| crystal | system | functional | remark | result |
|---|---|---|---|---|
| Cu at the Ir(111)/TiN(111) coincidence interface with N-terminated TiN | one solute atom per 1.02 nm², matched at 16:13 surface cells, rotated by 13.9°, TiN strained by 0.8% and 0.8% | DFT (PBEsol) | the same calculation in r2SCAN missed its lab check; an idealized interface, with no sites tried inside the TiN | effect of solute on work of separation, per solute atom, Rice-Wang (positive = cohesion-enhancing, negative = embrittling), TiN-side fracture surface carrying the solute 0.47 eV |
| a-SiBCN containing 8 at.% H (Si28B24N54C8H10 cell) | reaction B-C + H2 → B-H + H-C of one molecule with one B-C bond, at one 1.64 Å bond picked for a low transition state, with the attacked B bonded to 1 N and 2 C, and the leaving C to 2 B and 2 Si at angles of 91°, 117° and 121° to the bond, in the product | r2SCAN+rVV10 | the glass is a bond-switching model | Bader charge on the attacked B atom 1.98 e; net atomic charge of the leaving C from Bader analysis -2.04 e; Bader charge on the attacking H atom of the molecule -0.63 e; Bader charge on the transferred H atom 0.02 e |
| uncoated TiN(100) substrate | ordered monolayer of the phosphonic acid C10H6F17O3P (R-PO(OH)2 → RPO3* + H2, R = 1H,1H,2H,2H-perfluorodecyl), 2.8 molecules per nm², 1 per cell | optB88-vdW on rev-vdW-DF2 geometries | not checked against measurements; noisy by about 0.05 eV | bare-substrate work function 3.20 eV |
| GeBr4 adsorbed on α-cristobalite SiO2(101) with 4.9 single silanols per nm² | coverage 0.61 per nm², intact | r2SCAN+rVV10 | - | total Bader charge summed over the adsorbate atoms, net of nuclear charge 0.06 e; ΔE_vac on adsorption -0.28 eV |